Simulation summary

ordered Mg0.5Zn0.5Al3 in Amm2, no. 38
functional: DFT (r2SCAN)
first-neighbor distance r(Zn–Al): 2.80 Å
nearest-neighbour Al–Al distance: 2.82 Å
first-neighbor distance r(Mg–Zn): 2.83 Å

CuHfNS in R-3m, no. 166
functional: DFT (r2SCAN)
first-neighbor distance r(Hf–N): 2.14 Å
first-neighbor distance r(Cu–S): 2.33 Å

La2CuO4 in Cmce
functional: DFT (r2SCAN)
first-neighbor distance r(Cu–O): 1.91 Å
first-neighbor distance r(La–O): 2.33 Å

Ca2CoCuN in P4/mmm
functional: DFT (r2SCAN)
first-neighbor distance r(Co–N): 1.76 Å
first-neighbor distance r(Ca–N): 2.49 Å
first-neighbor distance r(Ca–Cu): 3.05 Å